Calculated properties

[DFT-r2SCAN] Ti2NbB4 (Immm): magnetic moment = 0.00 μB per atom